First-principles data

1. BaNdV<sub>2</sub>O<sub>6</sub> (P4/mmm, tetragonal): GGA-PBE atomic volume 12 Å3/atom
2. MgI<sub>2</sub> (I-42d, tetragonal): HSE06+D3 formation energy per atom -1.1 eV per atom [experimental value: MgI2 (P-3m1): formation enthalpy = -84.8 kcal/mol]
3. LaBi<sub>3</sub>O<sub>4</sub>Te<sub>2</sub> (Cmcm, orthorhombic): r2SCAN+D4 formation energy per atom -1.6 eV per atom
4. WTeO<sub>5</sub> (P2<sub>1</sub>, monoclinic): r²SCAN crystal density 5.97 g/cm^3, E<sub>hull</sub> (compound itself excluded from the hull) 24 meV/atom, E<sub>coh</sub> 5.24 eV per atom
5. Fe2O3 (C2): r2SCAN+U largest site-resolved magnetic moment 3.96 μB, saturation magnetisation μ_0M_s 0.32 T, lowest energy among non-FM spin configurations, referenced to FM -224 meV per magnetic atom [experimental value: Fe2O3 (α, corundum, R-3c): ordered moment = 5 μB (for Fe, approximate, neutron diffraction); Fe2O3 (γ, Fd-3m): saturation magnetisation = 0.5 T (powder, acicular recording particles, rounded value)]
6. TiCoH<sub>5</sub> (P4/mmm, tetragonal): r²SCAN crystal density 4.65 g/cm^3, E<sub>hull</sub> (compound itself excluded from the hull) 193 meV/atom, E<sub>coh</sub> 3.05 eV per atom, DOS at the Fermi level 0.24 per eV per atom
7. rock salt MgS: GGA-PBE crystal density 2.62 g/cm^3, E<sub>hull</sub> (compound itself excluded from the hull) -740 meV/atom, E<sub>coh</sub> 3.72 eV per atom [experimental value: density = 2.68 g/cm³ (cubic, 298 K), cohesive energy = 739 kJ/mol (heats of formation)]
8. As<sub>2</sub>Se<sub>2</sub>S (Cmc2<sub>1</sub>, orthorhombic): a fit to the RPA's screening (on r2SCAN's bands) range-separation parameter of the model dielectric function 1.21 Å⁻¹